Within PET-OMat-S (machine-learned potential), cubic AlSb is found to have a maximum phonon frequency at Γ (simulation cell) of 330.1 cm^-1. tetragonal ordered Zn$_{0.5}$Cd$_{0.5}$O (P$\bar{4}$m2, No. 115) was studied in AM05, where its maximum phonon frequency at Γ (simulation cell) equals 521.8 cm^-1 and its energy of mixing ΔE$_{mix}$ (reference states: ZnO and CdO, both in space group F$\bar{4}$3m) equals 24.60 meV atom⁻¹. monoclinic ordered Zn$_{0.25}$Cd$_{0.75}$S$_{0.5}$Se$_{0.5}$ (Pm, No. 6) was studied in PBE, where its maximum phonon frequency at Γ (simulation cell) equals 261.5 cm^-1 and its energy of mixing ΔE$_{mix}$ (reference states: Zn$_2$SSe and Cd$_2$SSe, both in space group R3m) equals 27.12 meV atom⁻¹. Within PBE, orthorhombic ordered Al$_{0.25}$Ga$_{0.75}$Sb$_{0.5}$As$_{0.5}$ (Fmm2, No. 42) is found to have a maximum phonon frequency at Γ (simulation cell) of 306.3 cm^-1 and an energy of mixing ΔE$_{mix}$ (reference states: Al$_2$SbAs and Ga$_2$SbAs, both in space group P$\bar{4}$m2) of 3.227 meV atom⁻¹. orthorhombic ordered Al$_{0.5}$In$_{0.5}$P$_{0.5}$As$_{0.5}$ (I2$_1$2$_1$2$_1$, No. 24) was studied in SevenNet-l3i5 (machine-learned potential), where its maximum phonon frequency at Γ (simulation cell) equals 394.7 cm^-1 and its energy of mixing ΔE$_{mix}$ (reference states: In$_2$PAs and Al$_2$PAs, both in space group P$\bar{4}$m2) equals -6.072 meV atom⁻¹. Within GFN1-xTB (tight binding), AlGaAs2 (Cm) is found to have a maximum phonon frequency at Γ (simulation cell) of 323.0 cm^-1. Within SevenNet-0 (machine-learned potential), Ca₂Sn₂SiGeO₁₀ (No. 5) is found to have a maximum phonon frequency at Γ (simulation cell) of 866.3 cm^-1 and an energy of mixing ΔE$_{mix}$ (reference states: CaSnSiO$_5$ and CaSnGeO$_5$, both in space group C2/c) of 2.562 meV atom⁻¹. Within PBE, tetragonal BaSr$_2$PbO (P4/mmm, No. 123) is found to have a maximum phonon frequency at Γ (simulation cell) of 226.8 cm^-1 and an energy of mixing ΔE$_{mix}$ (reference states: Ba$_3$PbO and Sr$_3$PbO, both in space group Pm$\bar{3}$m) of 20.58 meV atom⁻¹. Within PET-OMat-S+D3(BJ) (machine-learned potential), tetragonal BaSrS$_3$ (I4$_1$md, No. 109) is found to have a maximum phonon frequency at Γ (simulation cell) of 463.0 cm^-1 and an energy of mixing ΔE$_{mix}$ (reference states: Ba$_2$S$_3$ and Sr$_2$S$_3$, both in space group I41md) of 32.23 meV atom⁻¹. Within SevenNet-l3i5 (machine-learned potential), orthorhombic ordered Ba$_{0.25}$Sr$_{0.75}$SnO$_3$ (Pmm2, No. 25) is found to have a maximum phonon frequency at Γ (simulation cell) of 691.2 cm^-1 and an energy of mixing ΔE$_{mix}$ (reference states: SrSnO$_3$ and BaSnO$_3$, both in space group Imma) of 8.118 meV atom⁻¹. cubic ordered CdTe$_{0.75}$S$_{0.25}$ (P$\bar{4}$3m, No. 215) was studied in Stillinger-Weber (force field), where its maximum phonon frequency at Γ (simulation cell) equals 330.5 cm^-1 and its energy of mixing ΔE$_{mix}$ (reference states: CdTe and CdS, both in space group F$\bar{4}$3m) equals 23.63 meV atom⁻¹. tetragonal ordered Ba$_{0.5}$Sr$_{0.5}$Te (P4/mmm, No. 123) was studied in PBEsol, where its maximum phonon frequency at Γ (simulation cell) equals 121.7 cm^-1 and its energy of mixing ΔE$_{mix}$ (reference states: BaTe and SrTe, both in space group Fm$\bar{3}$m) equals 22.88 meV atom⁻¹. Within PET-OMat-S (machine-learned potential), SnPb2CdZnSe5 (Cm) is found to have a maximum phonon frequency at Γ (simulation cell) of 173.6 cm^-1. monoclinic InAl$_2$B$_3$N$_6$ (Cm, No. 8) was studied in MACE-MPA-0 (machine-learned potential), where its maximum phonon frequency at Γ (simulation cell) equals 953.7 cm^-1. trigonal AlIn$_2$Ga$_3$Sb$_6$ (P31m, No. 157) was studied in PBEsol, where its maximum phonon frequency at Γ (simulation cell) equals 306.8 cm^-1 and its energy of mixing ΔE$_{mix}$ (reference states: InGaSb$_2$ and AlGaSb$_2$, both in space group P3m1) equals -2.952 meV atom⁻¹. Within MACE-MPA-0+D3(BJ) (machine-learned potential), Hf2SiGeO8 (Cm) is found to have a maximum phonon frequency at Γ (simulation cell) of 1001 cm^-1.